Within DFT-r2SCAN, monoclinic Mn1 Ni2 Pt6 (space group No. 12) is found to have an EFG Vzz (Mn) of -2.35 ×10²¹ V/m², an EFG asymmetry (Mn) of 0.12, an absolute value of the nuclear quadrupole coupling constant of manganese of 18.8 MHz, a highest Mn NQR frequency of 5.61 MHz, an EFG Vzz (Ni) of 4.75 ×10²¹ V/m² and an EFG asymmetry (Ni) of 0.21. Within DFT-r2SCAN, rhombohedral Ag2 Al7 Ca1 Y2 (space group No. 166) is found to have an EFG Vzz (Ca) of 1.19 ×10²¹ V/m², an EFG asymmetry (Ca) of 0.00, an absolute value of the nuclear quadrupole coupling constant of calcium of 1.18 MHz, a highest Ca NQR frequency of 0.252 MHz, an EFG Vzz (Y) of 2.48 ×10²¹ V/m² and an EFG asymmetry (Y) of 0.00. Within DFT-r2SCAN, rhombohedral Ag2 F6 Na1 Rh1 (space group No. 148) is found to have an EFG Vzz (Rh) of -1.60 ×10²¹ V/m², an EFG asymmetry (Rh) of 0.00, an EFG Vzz (F) of 12.6 ×10²¹ V/m² and an EFG asymmetry (F) of 0.20. CeYGeCl2 (space group P3m1) was studied in r²SCAN+rVV10, where its EFG Vzz (Y) equals 2.44 ×10²¹ V/m², its EFG asymmetry (Y) equals 0.00, its EFG Vzz (Ge) equals -0.82 ×10²¹ V/m², its EFG asymmetry (Ge) equals 0.04, its absolute value of the nuclear quadrupole coupling constant of germanium equals 3.87 MHz and its highest Ge NQR frequency equals 0.646 MHz. Within DFT-r2SCAN, Ag2O3 (space group Fdd2) is found to have an EFG Vzz (Ag) of -7.22 ×10²¹ V/m² and an EFG asymmetry (Ag) of 0.41. cubic Mo1 Ni1 Zr4 (space group No. 216) was studied in DFT-r2SCAN, where its EFG Vzz (Mo) equals 1.39 ×10²¹ V/m², its EFG asymmetry (Mo) equals 0.00, its absolute value of the nuclear quadrupole coupling constant of molybdenum equals 0.740 MHz, its highest Mo NQR frequency equals 0.222 MHz, its EFG Vzz (Ni) equals 7.33 ×10²¹ V/m² and its EFG asymmetry (Ni) equals 0.00. Within DFT-r2SCAN, orthorhombic Hf2 Pd4 Si4 Zr1 (space group No. 71) is found to have an EFG Vzz (Hf) of 9.72 ×10²¹ V/m², an EFG asymmetry (Hf) of 0.98, an absolute value of the nuclear quadrupole coupling constant of hafnium of 792 MHz, a highest Hf NQR frequency of 152 MHz, an EFG Vzz (Zr) of -3.92 ×10²¹ V/m² and an EFG asymmetry (Zr) of 0.72. Within r²SCAN+U, triclinic Co3 Cu2 O8 (space group No. 2) is found to have an EFG Vzz (Cu) of 2.80 ×10²¹ V/m², an EFG asymmetry (Cu) of 0.39, an absolute value of the nuclear quadrupole coupling constant of copper of 14.9 MHz and a highest Cu NQR frequency of 7.63 MHz. Within DFT-r2SCAN, hexagonal Al1 Ce1 Cu1 (space group No. 189) is found to have an EFG Vzz (Al) of 0.70 ×10²¹ V/m², an EFG asymmetry (Al) of 0.52, an absolute value of the nuclear quadrupole coupling constant of aluminum of 2.48 MHz and a highest Al NQR frequency of 0.710 MHz. Within r²SCAN+U+rVV10, monoclinic Mn1 O3 Pb1 (space group No. 13) is found to have an EFG Vzz (Pb) of -19.6 ×10²¹ V/m² and an EFG asymmetry (Pb) of 0.45. tetragonal Mg4 Ni1 Rh1 (space group No. 97) was studied in DFT-r2SCAN, where its EFG Vzz (Mg) equals -2.51 ×10²¹ V/m², its EFG asymmetry (Mg) equals 0.64, its absolute value of the nuclear quadrupole coupling constant of magnesium equals 12.1 MHz, its highest Mg NQR frequency equals 3.39 MHz, its EFG Vzz (Ni) equals -8.42 ×10²¹ V/m² and its EFG asymmetry (Ni) equals 0.00. CoNi (space group R-3m) was studied in DFT-r2SCAN, where its EFG Vzz (Co) equals 2.94 ×10²¹ V/m², its EFG asymmetry (Co) equals 0.00, its absolute value of the nuclear quadrupole coupling constant of cobalt equals 29.9 MHz, its highest Co NQR frequency equals 6.41 MHz, its EFG Vzz (Ni) equals -0.06 ×10²¹ V/m² and its EFG asymmetry (Ni) equals 0.00. Within r²SCAN+U, monoclinic Ag2 Ca1 Co1 F6 (space group No. 14) is found to have an EFG Vzz (Ag) of -3.21 ×10²¹ V/m², an EFG asymmetry (Ag) of 0.71, an EFG Vzz (Ca) of 0.81 ×10²¹ V/m², an EFG asymmetry (Ca) of 0.07, an absolute value of the nuclear quadrupole coupling constant of calcium of 0.799 MHz and a highest Ca NQR frequency of 0.171 MHz. tetragonal Cs2 I4 Sn1 (space group No. 139) was studied in r²SCAN+rVV10, where its EFG Vzz (Cs) equals -1.90 ×10²¹ V/m², its EFG asymmetry (Cs) equals 0.00, its absolute value of the nuclear quadrupole coupling constant of cesium equals 0.157 MHz, its highest Cs NQR frequency equals 0.034 MHz, its EFG Vzz (Sn) equals 1.74 ×10²¹ V/m² and its EFG asymmetry (Sn) equals 0.00. Within r²SCAN+U+rVV10, rhombohedral I6 In1 K2 V1 (space group No. 146) is found to have an EFG Vzz (In) of 1.01 ×10²¹ V/m², an EFG asymmetry (In) of 0.54, an absolute value of the nuclear quadrupole coupling constant of indium of 18.9 MHz, a highest In NQR frequency of 3.07 MHz, an EFG Vzz (V) of -0.069 ×10²¹ V/m² and an EFG asymmetry (V) of 0.98. orthorhombic Al1 In1 Pb2 S5 (space group No. 36) was studied in DFT-r2SCAN, where its EFG Vzz (In) equals 3.23 ×10²¹ V/m², its EFG asymmetry (In) equals 0.73, its absolute value of the nuclear quadrupole coupling constant of indium equals 60.3 MHz, its highest In NQR frequency equals 9.61 MHz, its EFG Vzz (Al) equals -1.32 ×10²¹ V/m² and its EFG asymmetry (Al) equals 0.53. orthorhombic Al4 Pt2 Sr1 (space group No. 62) was studied in DFT-r2SCAN, where its EFG Vzz (Sr) equals 4.48 ×10²¹ V/m², its EFG asymmetry (Sr) equals 0.59, its absolute value of the nuclear quadrupole coupling constant of strontium equals 33.1 MHz and its highest Sr NQR frequency equals 5.35 MHz. Within r²SCAN+U, rhombohedral Fe3 O8 Rh1 Zn2 (space group No. 166) is found to have an EFG Vzz (Zn) of -0.36 ×10²¹ V/m², an EFG asymmetry (Zn) of 0.00, an absolute value of the nuclear quadrupole coupling constant of zinc of 1.07 MHz, a highest Zn NQR frequency of 0.320 MHz, an EFG Vzz (Fe) of -1.16 ×10²¹ V/m² and an EFG asymmetry (Fe) of 0.86. Within DFT-r2SCAN, rhombohedral Li6 Nb1 O6 Rb1 (space group No. 166) is found to have an EFG Vzz (O) of 0.93 ×10²¹ V/m², an EFG asymmetry (O) of 0.52, an absolute value of the nuclear quadrupole coupling constant of oxygen of 0.575 MHz and a highest O NQR frequency of 0.165 MHz. monoclinic Ba1 In2 Te4 Th1 (space group No. 10) was studied in r²SCAN+rVV10, where its EFG Vzz (Ba) equals -4.07 ×10²¹ V/m², its EFG asymmetry (Ba) equals 0.77, its absolute value of the nuclear quadrupole coupling constant of barium equals 23.2 MHz, its highest Ba NQR frequency equals 12.7 MHz, its EFG Vzz (Th) equals -15.1 ×10²¹ V/m² and its EFG asymmetry (Th) equals 0.53. tetragonal Br4 Cs2 I2 Mn1 (space group No. 139) was studied in r²SCAN+U+rVV10, where its EFG Vzz (Cs) equals 2.94 ×10²¹ V/m², its EFG asymmetry (Cs) equals 0.00, its absolute value of the nuclear quadrupole coupling constant of cesium equals 0.244 MHz, its highest Cs NQR frequency equals 0.052 MHz, its EFG Vzz (Mn) equals 3.59 ×10²¹ V/m² and its EFG asymmetry (Mn) equals 0.00. Within DFT-r2SCAN, monoclinic Au3 Cu1 Pt1 (space group No. 15) is found to have an EFG Vzz (Cu) of -1.09 ×10²¹ V/m², an EFG asymmetry (Cu) of 0.78, an absolute value of the nuclear quadrupole coupling constant of copper of 5.78 MHz and a highest Cu NQR frequency of 3.17 MHz. Within r²SCAN+U, rhombohedral Bi1 Cu1 F6 (space group No. 148) is found to have an EFG Vzz (Bi) of -2.92 ×10²¹ V/m², an EFG asymmetry (Bi) of 0.46, an absolute value of the nuclear quadrupole coupling constant of bismuth of 29.8 MHz, a highest Bi NQR frequency of 4.88 MHz, an EFG Vzz (Cu) of -0.28 ×10²¹ V/m² and an EFG asymmetry (Cu) of 0.24. filled skutterudite ThOs4As12 was studied in DFT-r2SCAN, where its EFG Vzz (Th) equals 0.00 ×10²¹ V/m², its EFG Vzz (As) equals -15.2 ×10²¹ V/m², its EFG asymmetry (As) equals 0.37, its absolute value of the nuclear quadrupole coupling constant of arsenic equals 114 MHz and its highest As NQR frequency equals 58.3 MHz. Within DFT-r2SCAN, orthorhombic Al1 In2 Pd3 Zr3 (space group No. 38) is found to have an EFG Vzz (In) of -5.98 ×10²¹ V/m², an EFG asymmetry (In) of 0.96, an absolute value of the nuclear quadrupole coupling constant of indium of 112 MHz, a highest In NQR frequency of 17.2 MHz, an EFG Vzz (Al) of 0.54 ×10²¹ V/m² and an EFG asymmetry (Al) of 0.64. Within DFT-r2SCAN, orthorhombic Ag2 Al1 Bi1 S4 (space group No. 31) is found to have an EFG Vzz (Al) of 0.99 ×10²¹ V/m², an EFG asymmetry (Al) of 0.89, an absolute value of the nuclear quadrupole coupling constant of aluminum of 3.50 MHz and a highest Al NQR frequency of 0.941 MHz. Within DFT-r2SCAN, rhombohedral Ca1 Pd9 Sc2 (space group No. 166) is found to have an EFG Vzz (Ca) of 2.84 ×10²¹ V/m², an EFG asymmetry (Ca) of 0.00, an absolute value of the nuclear quadrupole coupling constant of calcium of 2.80 MHz, a highest Ca NQR frequency of 0.601 MHz, an EFG Vzz (Sc) of 0.93 ×10²¹ V/m² and an EFG asymmetry (Sc) of 0.00. Tl3MnIn3Br8 (space group R-3m) was studied in r²SCAN+U+rVV10, where its EFG Vzz (Tl) equals 7.08 ×10²¹ V/m², its EFG asymmetry (Tl) equals 0.43, its EFG Vzz (Mn) equals 0.068 ×10²¹ V/m², its EFG asymmetry (Mn) equals 0.87, its absolute value of the nuclear quadrupole coupling constant of manganese equals 0.541 MHz and its highest Mn NQR frequency equals 0.146 MHz. Within r²SCAN+rVV10, orthorhombic Bi1 La6 Se4 (space group No. 63) is found to have an EFG Vzz (Bi) of -23.8 ×10²¹ V/m², an EFG asymmetry (Bi) of 0.52, an absolute value of the nuclear quadrupole coupling constant of bismuth of 243 MHz and a highest Bi NQR frequency of 39.5 MHz. Within r²SCAN+rVV10, trigonal Br2 C1 Sc2 (space group No. 164) is found to have an EFG Vzz (Sc) of 0.30 ×10²¹ V/m², an EFG asymmetry (Sc) of 0.00, an absolute value of the nuclear quadrupole coupling constant of scandium of 1.62 MHz, a highest Sc NQR frequency of 0.347 MHz, an EFG Vzz (C) of 0.062 ×10²¹ V/m² and an EFG asymmetry (C) of 0.00. Within DFT-r2SCAN, orthorhombic Fe2 S2 Y5 (space group No. 63) is found to have an EFG Vzz (S) of 2.08 ×10²¹ V/m², an EFG asymmetry (S) of 0.24, an absolute value of the nuclear quadrupole coupling constant of sulfur of 3.49 MHz and a highest S NQR frequency of 1.76 MHz. Within DFT-r2SCAN, CuAuGa2 (space group Imm2) is found to have an EFG Vzz (Cu) of 1.59 ×10²¹ V/m², an EFG asymmetry (Cu) of 0.91, an absolute value of the nuclear quadrupole coupling constant of copper of 8.45 MHz, a highest Cu NQR frequency of 4.77 MHz, an EFG Vzz (Ga) of -6.61 ×10²¹ V/m² and an EFG asymmetry (Ga) of 0.60.